Q: What does DFT-r2SCAN give for Be₇GeN₆ [C222]?
A: The net magnetic moment is 0.00 μB per atom.

Q: What does DFT-r2SCAN give for Fe4CoNi2 [R-3m]?
A: The net magnetic moment is 2.13 μB per atom.

Task: estimate the DFT-r2SCAN result for YTa₂NbO₆ [Cmcm].
Answer: net magnetic moment 0.00 μB per atom

Task: estimate the r2SCAN+rVV10 result for AlPTe₄ [P4̄2c].
Answer: net magnetic moment 0.00 μB per atom

Task: estimate the DFT-r2SCAN result for TaGeAs [C2/m].
Answer: net magnetic moment 0.00 μB per atom

Q: What does r2SCAN+rVV10 give for NaLi₂Ba₃Ag₂Po₂Te₆ [Cmm2]?
A: The net magnetic moment is 0.00 μB per atom.

Task: estimate the DFT-r2SCAN result for Li₂TiMoO₆ [R3].
Answer: net magnetic moment 0.00 μB per atom

Task: estimate the DFT-r2SCAN result for VFe₂Co [F4̄3m].
Answer: net magnetic moment 1.44 μB per atom

Q: What does DFT-r2SCAN give for TiTaB2 [Amm2]?
A: The net magnetic moment is 0.00 μB per atom.

Task: estimate the r2SCAN+rVV10 result for ordered In₀.₄Al₀.₆Sb [C222₁].
Answer: net magnetic moment 0.00 μB per atom

Q: What does DFT-r2SCAN give for Ca₃Zn₄ON₄ [R3̄m]?
A: The net magnetic moment is 0.00 μB per atom.

Q: What does DFT-HSE06 give for ScTi₄Ni₄CuGe₅ [I4̄]?
A: The net magnetic moment is 0.00 μB per atom.

In the lab, NiMnO3 (ilmenite, R-3) shows a saturation moment per atom of 0.14 μB (approximate, per formula unit).
Q: What does r2SCAN+U give for NiMnO₃ [Pnma]?
A: The net magnetic moment is 0.00 μB per atom.

Q: What does r2SCAN+rVV10 give for CaAg [Cmcm]?
A: The net magnetic moment is 0.00 μB per atom.

Task: estimate the rev-vdW-DF2 result for ZrSe₂ [R3̄m].
Answer: net magnetic moment 0.00 μB per atom

Task: estimate the r2SCAN+D4 result for PbBi3 [R-3m].
Answer: net magnetic moment 0.00 μB per atom

Task: estimate the DFT-r2SCAN result for Na₈LiSr(CN₂)₅(N₃) [P4/mmm].
Answer: net magnetic moment 0.00 μB per atom

Task: estimate the DFT-r2SCAN result for Ag₂Cd₂GaAsSe₆ [Cm].
Answer: net magnetic moment 0.00 μB per atom

Task: estimate the DFT-HSE06 result for PbTiO₃ [Cmc2₁].
Answer: net magnetic moment 0.00 μB per atom

Task: estimate the DFT-r2SCAN result for Mg₄TiN₄ [P1̄].
Answer: net magnetic moment 0.00 μB per atom

Q: What does r2SCAN+rVV10 give for RbCu₃Se₂ [C2/m]?
A: The net magnetic moment is 0.00 μB per atom.

Task: estimate the r2SCAN+rVV10 result for Zn₃Sn₂P₄Te [F222].
Answer: net magnetic moment 0.00 μB per atom

Task: estimate the DFT-PBEsol result for HfTaWSn [Cmcm].
Answer: net magnetic moment 0.00 μB per atom

Q: What does r2SCANh give for VWO₄ [P2/c]?
A: The net magnetic moment is 0.00 μB per atom.

Q: What does r2SCAN+rVV10 give for Mg₂CdAs₂ [P3̄m1]?
A: The net magnetic moment is 0.00 μB per atom.

Q: What does DFT-r2SCAN give for K₂ReN₃ [Cmcm]?
A: The net magnetic moment is 0.00 μB per atom.

Q: What does DFT-r2SCAN give for Li₂TiWN₄ [Pc]?
A: The net magnetic moment is 0.00 μB per atom.

Task: estimate the r2SCAN+rVV10 result for Ge₃N₄ [I4̄3d].
Answer: net magnetic moment 0.00 μB per atom

Q: What does DFT-r2SCAN give for rock salt NdO (remark: 4f moments left out)?
A: The net magnetic moment is 0.00 μB per atom.

Q: What does HSE06+D3 give for HfSeS₂ [P2₁/m]?
A: The net magnetic moment is 0.00 μB per atom.

Q: What does MS2 give for Ca3LaSn4 [Pmm2]?
A: The net magnetic moment is 0.00 μB per atom.

Q: What does DFT-r2SCAN give for Ba₅Nb₅O₁₄ [P2/m]?
A: The net magnetic moment is 0.00 μB per atom.